Computed values

Ge$_{2}$IrNi (space group P2$_{1}$/m, no. 11) / DFT-PBEsol / mean Ir-site bond distance (CN = 10): 2.646 angstrom
Pt2Ir2GeSi3 (space group Pm) / DFT-PBE / mean Ir-site bond distance (CN = 10): 2.667 angstrom